Computed values

Li$_{7}$Mn$_{4}$IrO$_{12}$ (C2) / PBEsol / largest on-site spin moment: 3.068 μB
4H-SiC (P6$_{3}$mc), -2.4% biaxial strain parallel to (0001), zero out-of-plane strain / PBE / strain energy: 23.73 meV per atom / mean biaxial stress (tension positive): -15.79 GPa
InGaAl2N4 (Pm) / LDA / conduction-band effective mass: 0.21 m₀
TiW (Cmmm), under biaxial strain of +1% in the (001) plane / PBEsol / average DOS within approximately ±0.2 eV of the Fermi level: 1.319 states/eV per atom / Fermi velocity averaged over the Fermi surface: 4.191 10⁵ m/s / strain energy: 2.698 meV per atom / mean biaxial stress (tension positive): 3.008 GPa
ordered In₀.₅Ga₀.₅AlO₃ (Cm, no. 8) / vdW-DF-cx / calculated band gap: 2.78 eV
Ta$_{3}$WC$_{4}$ (C2/c) / r²SCAN+rVV10 (remark: doubtful: it includes the strain energy of another functional's geometry) / energy measured from that of the C2/m ordering with an unlike-pair fraction of 46%: 5.183 meV per atom
Sc3SbSe3Te3 (Pm) / LDA / conduction-band effective mass: 0.78 m₀
Zn$_{2}$AgAl (F$\bar{4}$3m), constrained to the Li$_{2}$AgAl lattice / SCAN / average DOS within approximately ±0.2 eV of the Fermi level: 0.342 states/eV per atom / Fermi velocity averaged over the Fermi surface: 11.46 10⁵ m/s
HfSn$_{2}$SiO$_{8}$ (Pmmm) / mBJ / calculated band gap: 3.20 eV
ScCl3 (P63/m) / rev-vdW-DF2 (remark: doubtful: it includes the strain energy of another functional's geometry) / heat of formation: -2.29 eV/atom; vs expt.: ScCl3 (R-3): formation enthalpy = -2.444 eV/atom (298 K, solution calorimetry)
HfSi5N8 (Pm) / PBEsol / calculated band gap: 2.79 eV
calcite-type InBO$_{3}$ / MACE-MPA-0 (machine-learned potential) / heat of formation: -2.21 eV/atom
CsSnClI2 (Pmmm), -1.5% uniaxial strain along [010], other dimensions held / PBE+D3(BJ) / calculated band gap: 1.67 eV
CuPt-ordered GaP$_{0.5}$As$_{0.5}$ / PBE+D3(BJ) / mean atomic volume: 21.6 Å³/atom
InGaPSb (R3m), -0.8% uniaxial strain along [0001] / PBE / average DOS within approximately ±0.2 eV of the Fermi level: 0.147 states/eV per atom
CuAu-ordered InGaSb2 (P-4m2), -4.5% biaxial strain in the (110) plane / PBE+D3 / strain energy: 30.40 meV per atom / mean biaxial stress (tension positive): -3.495 GPa